DFT results

formula	case	theory	sum of Cu atomic spin populations [electrons]	sum of O atomic spin populations [electrons]	sum of Zn atomic spin populations [electrons]
zinc oxide ZnO	V(Zn)–Cu(Zn), q = -2, S = 1/2, approximate Cs symmetry	HSE06	0.76	0.23	0.01